At the PBE0 level, monoclinic Sr3MgGe2O8 [No. 15] shows a PBE0 band gap of 6.39 eV.
At the PBE0 level, orthorhombic Na2CdO2 [No. 60] shows a PBE0 band gap of 3.07 eV.
At the PBE0 level, orthorhombic ZnPt(CN)4 [No. 66] shows a PBE0 band gap of 4.49 eV.
According to PBE0, orthorhombic RbGaGe2O6 [No. 43] has a PBE0 band gap of 5.85 eV.